[r²SCAN] TaNb4VC3 (P1), neutral C vacancy (next to 4 Nb and 2 Ta), 36-atom cell: average nearest-neighbor outward relaxation at the defect site = 0.003 Å, maximum displacement of a host atom from its unrelaxed position = 0.213 Å
[r²SCAN] CaZn4Al2 (I4/mmm), neutral Zn vacancy, 28-atom cell: average nearest-neighbor outward relaxation at the defect site = -0.044 Å, maximum displacement of a host atom from its unrelaxed position = 0.275 Å
[r²SCAN+D3(BJ)] SnTi2TaSe8 (P3m1), neutral v_Se (site 5 of 8), 36-atom simulation cell: average nearest-neighbor outward relaxation at the defect site = 0.383 Å, maximum displacement of a host atom from its unrelaxed position = 0.426 Å
[r²SCAN] Pd3TiSr2As4 (P-4m2), neutral Sr_Ti, 40-atom simulation cell: average nearest-neighbor outward relaxation at the defect site = 0.292 Å, maximum displacement of a host atom from its unrelaxed position = 0.295 Å